Calculated properties

ωB97M-V//ωB97X-D3(BJ) gives the gas-phase dissociation Mo(EtCp)(CO)(NO)⁻ → Mo(EtCp)(CO) + NO⁻ (remark: not checked against measurements) a ΔE_diss(0 K) of 4.35 eV.